pseudomorphic V film on monolayer WS<sub>2</sub>
functional: r2SCAN+rVV10
minimum principal in-plane strain of the film relative to its bulk bcc (110) plane (tension positive): 6.6 %
larger principal misfit strain relative to its own bcc (110) (tensile positive): 30.5 %
pseudomorphic biaxial strain against an fcc (111) layer at unchanged atomic volume (positive if stretched): 19.6 %

reaction MoH2(cyclo[CCHCHCHCH])(Cp)* → MoH2(Cp)* + cyclo[CCHCHCHCH]* on Mo(321)
functional: r2SCAN+rVV10//rev-vdW-DF2
remark: the same calculation in rev-vdW-DF2 missed its lab check
reaction barrier measured from the adsorbed reactant: 0.46 eV

amorphous oxide with a metal composition of In:Ga:Zn = 2:1:1, In atom (bonded to 5 O; 2.72 Å from the defect) at interstitial H (charge -1; as a hydroxyl; nearest metals Zn at 2.1 Å, Zn at 2.3 Å, Ga at 2.3 Å, In at 2.7 Å and In at 3.0 Å)
functional: LAK on r2SCAN geometries
remark: such values missed their lab check, which had only other elements; a learned potential made the glass; it may ionize in a larger cell; metals trap two of the electrons, and in HSE06 such forms are almost never as stable as charge +1; the sign means little, as η is near 1
¹¹⁵In quadrupolar coupling constant C_Q: -44 MHz

amorphous InGaZnO<sub>4</sub>, In atom (bonded to 5 O; 3.89 Å from the defect) at an O vacancy holding one H (charge -1; as H on metal; the missing O was bonded to 1 In, 1 Ga and 1 Zn; nearest metals In at 1.6 Å, Ga at 1.7 Å, Zn at 2.5 Å, Zn at 2.7 Å and Ga at 3.7 Å)
functional: r²SCAN
remark: not checked against measurements; a learned potential made the glass; metals trap two of the electrons, and in HSE06 such forms are almost never as stable as charge +1; without the cell's charged background, about 0.2 eV higher per unit of positive charge; with the core hole its sign may differ
initial-state In 1s core-level shift (CLS) from the mean In binding energy in the defect-free film: 0.23 eV
initial-state In 1s core-level shift (CLS) from the same atom's binding energy in the pristine structure: -0.16 eV

reaction Ti(CH3)Cl3(g) + 7/2 SiH3N(CH3)2(g) → TiSi2(s) + 7/2 CH3NCH2(g) + 3/2 SiCl2(g) + 13/2 H2(g) + CH4(g)
functional: RPBE//rev-vdW-DF2
remark: this method missed its lab check, putting depositions too far uphill
ΔE<sub>rxn</sub> (electronic): 5.29 eV
ΔG at 200 °C with each gas at 1 bar: -0.18 eV
ΔG at 300 °C with each gas at 1 bar: -1.15 eV
ΔG at 400 °C with each gas at 1 bar: -2.13 eV

gaseous BOCl, name: chlorooxoboron
functional: ωB97X-D3(BJ)
net Hirshfeld charge on the B atom: 0.32 e
net Hirshfeld charge on the O atom: -0.36 e
net Hirshfeld charge on the Cl atom: 0.04 e

amorphous oxide with a metal composition of In:Ga:Zn = 1:2:1, H on metal at an O vacancy holding two H (charge +2)
functional: LAK on r2SCAN geometries
remark: such values missed their lab check, which had only other elements; a learned potential made the glass; some sites include a lasting rearrangement of the glass
mean magnitude of the ²H quadrupolar coupling constant C_Q over 4 sites: 0.058 MHz
min abs(C_Q) for ²H over 4 sites: 0.047 MHz
²H nuclear quadrupole coupling constant C_Q (absolute value, maximum over 4 sites): 0.082 MHz
variability (1 SD) in the magnitude of the ²H QCC (C_Q) across 4 sites: 0.016 MHz

gaseous MoCl(CO)5, name: pentacarbonylchloromolybdenum
functional: binary-encounter-Bethe (BEB) theory on Hartree-Fock orbitals with an ωB97M-V threshold
remark: not checked against measurements; Hartree-Fock's electronic state may differ from DFT's
Maxwellian EII rate coefficient at kT_e = 2 eV: 5.4e-16 m³/s
Maxwellian EII rate coefficient at kT_e = 3 eV: 3.8e-15 m³/s
Maxwellian EII rate coefficient at kT_e = 5 eV: 2.3e-14 m³/s
Maxwellian EII rate coefficient at kT_e = 10 eV: 1.2e-13 m³/s

amorphous InGaO_x (In/Ga = 2/1), O atom (bonded to 4 In; 3.23 Å from the defect) at interstitial H (charge -1; as H on metal; nearest metals In at 1.9 Å, In at 1.9 Å, Ga at 2.5 Å, Ga at 2.6 Å and In at 3.2 Å)
functional: LAK on r2SCAN geometries
remark: such values missed their lab check; a learned potential made the glass; usually not the lowest form at this charge; includes a lasting rearrangement of the glass
C_Q(¹⁷O): 2.05 MHz

reaction TiCl4* + SiH3* → TiCl3* + SiH3Cl* on Si-terminated TiSi(210) (axes b < c < a)
functional: harmonic transition-state theory on RPBE//rev-vdW-DF2
log10 of the forward rate constant in s⁻¹ at 200 °C, per site at unit coverages: 4.5
log10 of the forward rate constant in s⁻¹ at 300 °C, per site at unit coverages: 6.0
log10 of the forward rate constant in s⁻¹ at 400 °C, per site at unit coverages: 7.0
log10 k<sub>b</sub> (s⁻¹ per site, unit coverages) at 300 °C: 6.1

single Co adatom at a densely packed step edge of Cu(100)
functional: r2SCAN+rVV10
remark: this method missed its lab check on metal adatoms
adsorption energy at the base of the step, with respect to an isolated atom (negative means binding): -3.929 eV

amorphous InZnO_x (In/Zn = 1/2), O atom (bonded to 2 In and 1 Zn; 3.66 Å from the defect) at an O vacancy holding two H (charge 0; as two H on metals; the missing O was bonded to 4 In; nearest metals In at 2.3 Å, In at 2.6 Å, In at 2.6 Å, In at 2.8 Å and Zn at 3.0 Å)
functional: LAK on r2SCAN geometries
remark: such values missed their lab check; a learned potential made the glass
C_Q(¹⁷O): 3.26 MHz